We ran DFT-r2SCAN on Sc2Ag2Al in Cmmm and found that its 3d orbital population per Sc atom (occupied states) is 1.9, its occupied Sc 3d band centre relative to E_F is -1.67 eV, its 4d orbital population per Ag atom (occupied states) is 9.8, its occupied Ag 4d band centre relative to E_F is -5.43 eV, its 3p orbital population per Al atom (occupied states) is 2.7 and its occupied Al 3p band centre relative to E_F is -2.41 eV.

When AgHgSeCl in Pbam is calculated with r2SCAN+rVV10, the 3p orbital population per Cl atom (occupied states) is 5.7 and the normalized first moment of the occupied Cl 3p projected density of states about the VBM is -2.62 eV.

When Au3InSb in Cmcm is calculated with DFT-r2SCAN, the 5s orbital population per Sb atom (occupied states) is 1.8, the occupied Sb 5s band centre relative to E_F is -9.61 eV, the 5p orbital population per Sb atom (occupied states) is 3.4 and the occupied Sb 5p band centre relative to E_F is -3.48 eV.

When Rb5GdO4 in Pmmn is calculated with r2SCAN+rVV10, the 2p orbital population per O atom (occupied states) is 5.2 and the normalized first moment of the occupied O 2p projected density of states about the VBM is -0.72 eV.

When TaCu5Zn4 in P4/mmm is calculated with DFT-r2SCAN, the 5d orbital population per Ta atom (occupied states) is 4.2, the occupied Ta 5d band centre relative to E_F is -2.23 eV, the 3d orbital population per Cu atom (occupied states) is 9.8, the occupied Cu 3d band centre relative to E_F is -3.41 eV, the 3d orbital population per Zn atom (occupied states) is 10 and the occupied Zn 3d band centre relative to E_F is -7.71 eV.

We ran DFT-r2SCAN on Pd8SnSb2 in Cm and found that its 5s orbital population per Sb atom (occupied states) is 1.5, its occupied Sb 5s band centre relative to E_F is -10.39 eV, its 5p orbital population per Sb atom (occupied states) is 3.2 and its occupied Sb 5p band centre relative to E_F is -4.42 eV.

We ran DFT-r2SCAN on Y3Cu3Sb4 in I-43d and found that its 5p orbital population per Sb atom (occupied states) is 3.9 and its normalized first moment of the occupied Sb 5p projected density of states about the VBM is -2.88 eV.

When V4Ge2CN in P-3m1 is calculated with DFT-r2SCAN, the 3d orbital population per V atom (occupied states) is 3.8, the occupied V 3d band centre relative to E_F is -2.72 eV, the 4s orbital population per Ge atom (occupied states) is 1.5, the occupied Ge 4s band centre relative to E_F is -9.16 eV, the 4p orbital population per Ge atom (occupied states) is 2.8 and the occupied Ge 4p band centre relative to E_F is -3.83 eV.

We ran DFT-r2SCAN on In6WO12 in R-3 and found that its 2p orbital population per O atom (occupied states) is 4.9 and its normalized first moment of the occupied O 2p projected density of states about the VBM is -1.98 eV.

When RhTa3S6 in P6322 is calculated with DFT-r2SCAN, the 4d orbital population per Rh atom (occupied states) is 8.0, the occupied Rh 4d band centre relative to E_F is -3.34 eV, the 5d orbital population per Ta atom (occupied states) is 4.0, the 3p orbital population per S atom (occupied states) is 4.4 and the occupied S 3p band centre relative to E_F is -4.73 eV.

We ran r2SCAN+U on KV6O11 in P21 and found that its 3p orbital population per K atom (occupied states) is 6.0, its normalized first moment of the occupied K 3p projected density of states about the VBM is -12.95 eV, its 3d orbital population per V atom (occupied states) is 3.0, its normalized first moment of the occupied V 3d projected density of states about the VBM is -3.38 eV, its 2p orbital population per O atom (occupied states) is 4.9 and its normalized first moment of the occupied O 2p projected density of states about the VBM is -4.56 eV.

When CrTiTe4 in C2/m is calculated with r2SCAN+rVV10, the 3d orbital population per Cr atom (occupied states) is 4.9, the occupied Cr 3d band centre relative to E_F is -1.97 eV, the 3d orbital population per Ti atom (occupied states) is 2.8, the occupied Ti 3d band centre relative to E_F is -2.18 eV, the 5s orbital population per Te atom (occupied states) is 1.8 and the occupied Te 5s band centre relative to E_F is -10.97 eV.

When C2H9B3Cl2N4 in P-1 is calculated with r2SCAN+rVV10, the 2p orbital population per C atom (occupied states) is 3.2, the normalized first moment of the occupied C 2p projected density of states about the VBM is -5.31 eV, the 1s orbital population per H atom (occupied states) is 0.6, the normalized first moment of the occupied H 1s projected density of states about the VBM is -5.86 eV, the 2p orbital population per B atom (occupied states) is 1.4 and the normalized first moment of the occupied B 2p projected density of states about the VBM is -5.12 eV.

When Tl2Sc2SnSe6 in C2/m is calculated with r2SCAN+rVV10, the 5p orbital population per Sn atom (occupied states) is 2.0, the 4p orbital population per Se atom (occupied states) is 4.6 and the normalized first moment of the occupied Se 4p projected density of states about the VBM is -2.46 eV.

We ran DFT-r2SCAN on LaFe2Ga3 in Cmcm and found that its 4s orbital population per Ga atom (occupied states) is 1.1, its occupied Ga 4s band centre relative to E_F is -6.92 eV, its 4p orbital population per Ga atom (occupied states) is 2.3 and its occupied Ga 4p band centre relative to E_F is -3.18 eV.

We ran DFT-r2SCAN on TiGaSb in P4/nmm and found that its 3d orbital population per Ti atom (occupied states) is 3.0, its occupied Ti 3d band centre relative to E_F is -1.52 eV, its 4s orbital population per Ga atom (occupied states) is 1.1, its occupied Ga 4s band centre relative to E_F is -6.09 eV, its 4p orbital population per Ga atom (occupied states) is 2.2 and its occupied Ga 4p band centre relative to E_F is -3.27 eV.